Crystal	Symmetry	Case	Theory	Result	lab value
LaSnBi	Cmcm, orthorhombic	-	vdW-DF-cx	density ρ 8.57 g/cm^3; energy above the convex hull of competing phases 3 meV per atom; electronic density of states at the Fermi level N(EF) 0.40 per eV per atom	-
LaAu2Al3	C2/m, monoclinic	-	DFT-r2SCAN	density ρ 8.48 g/cm^3; energy above the convex hull of competing phases 33 meV per atom; cohesive energy of the solid 4.32 eV atom⁻¹; electronic density of states at the Fermi level N(EF) 0.32 per eV per atom	-
TiSe5	Cmcm, orthorhombic	-	DFT-r2SCAN	density ρ 4.80 g/cm^3; energy above the convex hull of competing phases 5 meV per atom; cohesive energy of the solid 3.53 eV atom⁻¹; electronic density of states at the Fermi level N(EF) 0.01 per eV per atom	-
Fe(SCN)2	C2/m	-	DFT-r2SCAN	density ρ 2.35 g/cm^3; energy above the convex hull of competing phases 337 meV per atom; cohesive energy of the solid 4.94 eV atom⁻¹	-
InV2O6	P-1	-	r²SCAN+U	density ρ 5.04 g/cm^3; energy above the convex hull of competing phases 34 meV per atom	-
Sm2V2O7	Fd-3m, cubic	-	r²SCAN+U	density ρ 6.55 g/cm^3; energy above the convex hull of competing phases 81 meV per atom	-
D03 Fe3Ge	-	-	DFT-r2SCAN	density ρ 8.39 g/cm^3; energy above the convex hull of competing phases 65 meV per atom; cohesive energy of the solid 4.48 eV atom⁻¹; electronic density of states at the Fermi level N(EF) 0.71 per eV per atom	-
Sc5Sb2	Cmcm, orthorhombic	-	r²SCAN+rVV10	density ρ 4.79 g/cm^3; energy above the convex hull of competing phases 22 meV per atom; cohesive energy of the solid 4.57 eV atom⁻¹; electronic density of states at the Fermi level N(EF) 0.89 per eV per atom	-
Hg3SeS2	Fdd2, orthorhombic	-	r²SCAN+rVV10	density ρ 7.73 g/cm^3; energy above the convex hull of competing phases 39 meV per atom; cohesive energy of the solid 2.05 eV atom⁻¹	-
HfVO4	C2/m, monoclinic	-	r²SCAN+U	density ρ 6.25 g/cm^3; energy above the convex hull of competing phases 48 meV per atom	-
TaOs2	I4_1/amd, tetragonal	-	DFT-r2SCAN	density ρ 20.32 g/cm^3; energy above the convex hull of competing phases 37 meV per atom; cohesive energy of the solid 8.29 eV atom⁻¹; electronic density of states at the Fermi level N(EF) 0.68 per eV per atom	-
NaBiPd2F8	I422, tetragonal	-	optB86b-vdW	density ρ 5.92 g/cm^3; energy above the convex hull of competing phases 5 meV per atom	-
Y3Al2	P4_2/mnm, tetragonal	-	DFT-r2SCAN	density ρ 4.09 g/cm^3; energy above the convex hull of competing phases -4 meV per atom; cohesive energy of the solid 4.31 eV atom⁻¹; electronic density of states at the Fermi level N(EF) 0.67 per eV per atom	Y3Al2 (phase not stated): density = 4.101 g/cm³ (X-ray density)
NbVO5	Cc, monoclinic	-	DFT-r2SCAN	density ρ 3.68 g/cm^3; energy above the convex hull of competing phases 22 meV per atom; cohesive energy of the solid 6.31 eV atom⁻¹	-
Na4Sc3InSi8O24	P2	-	DFT-r2SCAN	density ρ 3.44 g/cm^3; energy above the convex hull of competing phases 1 meV per atom; cohesive energy of the solid 6.14 eV atom⁻¹	-
Cu3Au-type VIr3	-	-	DFT-r2SCAN	density ρ 18.85 g/cm^3; energy above the convex hull of competing phases 19 meV per atom; cohesive energy of the solid 7.05 eV atom⁻¹; electronic density of states at the Fermi level N(EF) 0.44 per eV per atom	-
ε-VO(PO4)	Cc, monoclinic	-	DFT-r2SCAN	density ρ 3.29 g/cm^3; energy above the convex hull of competing phases -71 meV per atom; cohesive energy of the solid 5.61 eV atom⁻¹	-
Ag2IrF6	C2/m, monoclinic	-	DFT-r2SCAN	density ρ 6.53 g/cm^3; energy above the convex hull of competing phases -22 meV per atom; cohesive energy of the solid 3.51 eV atom⁻¹	-
maleevite (BaSi2B2O8)	-	-	DFT-r2SCAN	density ρ 3.75 g/cm^3; energy above the convex hull of competing phases -14 meV per atom; cohesive energy of the solid 6.57 eV atom⁻¹	-
hexagonal Li3Sb	P6_3/mmc, hexagonal	-	DFT-r2SCAN	density ρ 3.00 g/cm^3; energy above the convex hull of competing phases -84 meV per atom; cohesive energy of the solid 2.56 eV atom⁻¹	density = 2.98 g/cm³ (α, Na3As type, X-ray density)
Zr5Sb3As	P6_3/mcm, hexagonal	-	r²SCAN+rVV10	density ρ 7.84 g/cm^3; energy above the convex hull of competing phases 14 meV per atom; cohesive energy of the solid 5.57 eV atom⁻¹; electronic density of states at the Fermi level N(EF) 0.63 per eV per atom	-
Hf3TaAl2C2	P3m1, trigonal	-	DFT-r2SCAN	density ρ 10.39 g/cm^3; energy above the convex hull of competing phases 38 meV per atom; cohesive energy of the solid 6.91 eV atom⁻¹; electronic density of states at the Fermi level N(EF) 0.31 per eV per atom	-
AgZn2AlSe4	I-4, tetragonal	-	r²SCAN+rVV10	density ρ 5.17 g/cm^3; energy above the convex hull of competing phases 20 meV per atom; cohesive energy of the solid 3.39 eV atom⁻¹	-
SmMgTl	P-62m, hexagonal	-	DFT-r2SCAN	density ρ 7.98 g/cm^3; energy above the convex hull of competing phases -123 meV per atom; electronic density of states at the Fermi level N(EF) 0.10 per eV per atom	-
Mn5Fe4O12	P-1, triclinic	-	r²SCAN+U	density ρ 4.90 g/cm^3; energy above the convex hull of competing phases 8 meV per atom	-
Ca4TiN4	P-1	-	DFT-r2SCAN	density ρ 3.11 g/cm^3; energy above the convex hull of competing phases -51 meV per atom; cohesive energy of the solid 4.93 eV atom⁻¹	-
Ir2HfSi	Cmcm	-	DFT-r2SCAN	density ρ 16.03 g/cm^3; energy above the convex hull of competing phases 23 meV per atom; cohesive energy of the solid 7.32 eV atom⁻¹; electronic density of states at the Fermi level N(EF) 0.573 per eV per atom	-
Hf9W4Fe	P6_3/mmc, hexagonal	-	DFT-r2SCAN	density ρ 14.46 g/cm^3; energy above the convex hull of competing phases 45 meV per atom; cohesive energy of the solid 6.75 eV atom⁻¹; electronic density of states at the Fermi level N(EF) 0.93 per eV per atom	-
Ti2FeRu2Rh3B2	Pbam	-	DFT-r2SCAN	density ρ 9.11 g/cm^3; energy above the convex hull of competing phases 20 meV per atom; cohesive energy of the solid 6.16 eV atom⁻¹; electronic density of states at the Fermi level N(EF) 0.29 per eV per atom	-
VCo	Cmmm, orthorhombic	no spin	DFT-r2SCAN	density ρ 7.97 g/cm^3; cohesive energy of the solid 4.71 eV atom⁻¹; electronic density of states at the Fermi level N(EF) 1.226 per eV per atom	-
Au2(SeO3)2(SeO4)	Cmc21	-	r²SCAN+rVV10	density ρ 6.03 g/cm^3; energy above the convex hull of competing phases 8 meV per atom; cohesive energy of the solid 3.48 eV atom⁻¹	-
ZrMnPt6	Fm-3m, cubic	-	DFT-r2SCAN	density ρ 17.42 g/cm^3; cohesive energy of the solid 6.18 eV atom⁻¹	-